r2SCAN meta-GGA run on Fe2Pt2Pd5 (space group C2/m), (010) surface, 5.7 Å film finished: surface energy = 1.95 J/m²
r2SCAN meta-GGA run on SnZrS3(010) surface (space group Pnma), 3.7 Å slab finished: electron affinity = 4.15 eV
r²SCAN+D3(BJ) run on Sr2YSbO6 (space group P21/c), Cl_O center (site 3 of 3), substitution level 1/24 finished: calculated widest gap near the Fermi level = 3.105 eV, calculated gap between filled and empty levels = 0.184 eV
r2SCAN meta-GGA run on MgMnSe2 (space group P-4m2) finished: calculated band gap = 1.78 eV
HSE06 hybrid DFT run on Fr3Ag3Sb2 (space group R-3m) finished: lattice constant a = 6.900 Å, lattice constant c = 23.45 Å, density = 6.368 g/cm³, mean distance to the nearest neighbour = 3.221 Å, mean distance from Ag to its 2 nearest neighbours = 2.711 Å
MACE-MPA-0 (machine-learned potential) run on CeO(001) surface (space group Fm-3m), 9.8 Å slab finished: surface energy = 0.92 J/m²
r2SCAN meta-GGA run on Ir3Zn2Ga(010) surface (space group Cmmm), 6.4 Å slab finished: work function = 5.01 eV
DFT (PBEsol) run on In5Te2Se2S (space group R3m), Cl substituting for S, 1 in 4 finished: density of states within about 0.4 eV of the Fermi level = 0.422 states/eV per atom
r²SCAN+SOC run on Ta4W5Mo (space group P4/mmm) finished: density of states within about 0.4 eV of the Fermi level = 0.587 states/eV per atom
r2SCAN meta-GGA run on ZrVMn4 (space group F-43m), neutral Va_Mn center, 24-atom host supercell (remark: doubtful) finished: mean outward shift of the defect site's first shell of neighbours = -0.080 Å, largest shift of a host atom = 0.136 Å
HSE06 hybrid DFT run on zircon GdVO4 finished: calculated widest gap near the Fermi level = 4.458 eV, calculated gap between filled and empty levels = 4.458 eV, largest spin moment on one atom = 6.941 μB
HSE06 hybrid DFT run on MnFe2Ni3 (space group P4/mmm) finished: density of states within about 0.4 eV of the Fermi level = 0.412 states/eV per atom, spin polarisation near the Fermi level = -50.25 %, largest spin moment on one atom = 3.780 μB